Q: What does r2SCAN meta-GGA give for LaScRuSi2 in I-4m2?
A: The avg. Bader vol. (La) is 21.4 Å3, the avg. Bader vol. (Sc) is 10.8 Å3, the avg. Bader vol. (Ru) is 23.2 Å3 and the avg. Bader vol. (Si) is 21.1 Å3.

Task: estimate the r2SCAN+rVV10 result for lanthanum sulfide chloride in P4/nmm, No. 129.
Answer: Cl 3p-band center vs. VBM (occupied states) -3.22 eV